Computed values

Calculations on Y on Hf's site next to interstitial Cu in monoclinic HfO2 (P21/c) (charge +1, spin 1/2, about C1 symmetry, nucleus: Hf with 7 O at 2.05 to 2.23 Å and 1 Cu at 2.55 Å, 2.55 Å from the atom with the most spin) with r2SCAN on HSE06 geometries (remark: hardly checked against measurements for such a metal; the isotropic part lacks core polarization) yield a ¹⁷⁷Hf isotropic hyperfine parameter a_iso of -6.20 MHz and a ¹⁷⁷Hf anisotropic hyperfine parameter b (A∥ = a + 2b) of -0.31 MHz.

With HISS, we obtain for interstitial H near the interface of amorphous Al2O3 on SnO(001) (0.2 Å from interface 1 on the SnO side, binds 1 O when charged +1 and 1 Sn when charged -1) (remark: one site in one model; the same calculation in HSE06 missed its lab check) a defect effective U parameter centered on charge state 0 of -2.45 eV.

With G0W0@ωB97X-D3(BJ)//ωB97X-D3(BJ), we obtain for gaseous GeCl2(SMe2) (name: dichloro(dimethyl sulfide)germanium) a negative of the energy of occupied level 7 relative to vacuum, counted from the highest, degenerate levels grouped of 13.0 eV, a negative of the energy of occupied level 8 relative to vacuum, counted from the highest, degenerate levels grouped of 13.9 eV, a negative of the energy of occupied level 9 relative to vacuum, counted from the highest, degenerate levels grouped of 15.3 eV, a negative of the energy of occupied level 10 relative to vacuum, counted from the highest, degenerate levels grouped of 15.7 eV, a negative of the energy of occupied level 11 relative to vacuum, counted from the highest, degenerate levels grouped of 15.9 eV and a negative of the energy of occupied level 12 relative to vacuum, counted from the highest, degenerate levels grouped of 16.3 eV.

Calculations on Pca2₁ Hf0.75Zr0.25O2 with an uncompensated oxygen-vacancy concentration of 6.25% of the O sublattice (σ = 0, one Hf24Zr8O60 SQS supercell, coherent polarization reversal with polar/spacer layer exchange) with LDA (remark: not checked against measurements; an electronic state is unsure) yield a reaction energy of polarization switching, E_final − E_initial, without dopant rearrangement of 18.4 meV per formula unit.

Calculations on one adsorbed Pb atom on an Rh(111) substrate with PBEsol (remark: the same calculation in r2SCAN+rVV10 missed its lab check on barriers) yield a hopping diffusion barrier E_hop along the lowest-barrier direction of 0.084 eV.

With rev-vdW-DF2, we obtain for Ru(10-10) with one top-layer Ru atom replaced by Pd a height of Pd relative to the top atomic plane of the clean surface of 0.11 Å, a Pd displacement from the ideal lattice site of 0.11 Å, a shortest d(Pd–Ru) of 2.67 Å, a q_Bader(Pd) of -0.27 e and a maximum atomic displacement d_max in the host of 0.03 Å.

With ωB97M-V//PBE0-D3(BJ), we obtain for the gas-phase reaction CuCp(NCMe) → CuCp + MeCN (NCMe: acetonitrile) (remark: this method missed its lab check; unsure, as CCSD(T) disagrees) a ΔrG (700 K, 1 bar) of 34 kJ/mol.

Calculations on the etch step ClF(g) → Cl (on the site's neighbour Si and a further Si) + F (on the site's own Si), with the surface's Si-Si parted, and Si-Cl formed (the first reaction of ClF near the Si-Si dimer bond of (*Si)2(*SiCl)SiCl) on silicon (100) surface in the 2×1 reconstruction with one chlorine atom at each end of every dimer (1.18 nm² surface cell) with r2SCAN+rVV10 (remark: its k-points omit Γ, so the gap may be too wide) yield a highest occupied orbital energy of the initial slab on the absolute vacuum scale of -6.21 eV and an E_LUMO (slab, before reaction, vs. vacuum) of -4.71 eV.

With r2SCAN+rVV10, we obtain for a surface Cu atom (bonded to 9 Cu, and to N and Co of the adsorbate; 0.1 Å below the adsorbate-free surface's top heavy atom) beside intact adsorbed Co(CO)3(NO) on bare Cu(111) (coverage 1.14 per nm²) a minimum bond distance r_min(Cu–Cu) of 2.44 Å, a length of the longest copper–copper bond of 2.65 Å, a r(Cu_surf–N_ads) of 1.99 Å and a r(Cu_surf–Co_ads) of 2.48 Å.

With r2SCAN+rVV10 on rev-vdW-DF2 geometries, we obtain for an ordered monolayer of the sulfonic acid C6H6O3S (R-SO3H → RSO3* + ½ H2, R = phenyl) on clean Al(111) (4.84 molecules/nm², 2 per cell) (remark: this kind of calculation missed its lab check; such changes were mostly too negative; a thicker slab binds a little more weakly) a ΔΦ of -2.16 eV.

Calculations on wurtzite AlN alloyed with Zn and Hf at 16.7% and 16.7% of the cation sites, respectively ((0001)-oriented film at +2% biaxial strain, single Al32Zn8Hf8N48 special quasirandom structure, lowest unconstrained polarization-switching path found for 48 formula units) with PBEsol (remark: not checked against measurements) yield a barrier height for polarization switching of 62.3 meV per formula unit.

With LDA, we obtain for the Ruddlesden-Popper form of Ba5Sn4O13 (fully optimized at 0 GPa) (remark: not checked against measurements) an energy of formation from 4 perovskite BaSnO3 plus 1 rock-salt BaO of -493.5 meV per formula unit.

Calculations on the band of the Mo-O stretch of O bonded to Mo (one mode per cell) at the reacting site after the step MoO2Cl2 → MoO2Cl* + Cl* on bare ZnO(10-10) in the wurtzite structure (cell area 1.3 nm²) with PBEsol (remark: not checked against measurements; the product may have lower forms; rough, from few k-points) yield an in-plane IR intensity per cell (x + y) of 27 km/mol.

Calculations on the reaction Si-H + HBr → Si-Br + H2 of one molecule with one Si-H bond in a-SiC:H (42 at.% H, Si40C44H60) (at one 1.5 Å bond picked for a low transition state, with the attacked Si bonded to 1 H and 3 C, and the leaving H to 1 Si, before the molecule comes) with r2SCAN+rVV10 (remark: the glass is a bond-switching model) yield a Bader effective charge of the Si being attacked of 2.65 e and a Bader effective charge of the departing H atom of -0.67 e.

With HISS, we obtain for interstitial O near the interface of Si2N2O on Si(001) (1.8 Å into the Si from interface 2, bonded to 2 Si at charge 0, bonded to 2 Si at charge -2) (remark: one site in one model; the same calculation in HSE06 missed its lab check) a defect effective U parameter centered on charge state -1 of -3.47 eV.

With r2SCAN+rVV10 on rescaled rev-vdW-DF2 geometries, we obtain for H in-diffusion at Si-terminated TaSi2(10-12) (most weakly bound H adatom at a coverage of 9.8 atoms/nm² (10 per cell), the rest remaining adsorbed, from its most stable surface site to its most stable subsurface site within 2.15 Å of the surface) (remark: not checked against measurements; metastable, as a structure with another adatom moved lies lower) an overall activation barrier Ea (not ZPE-corrected) of 1.29 eV.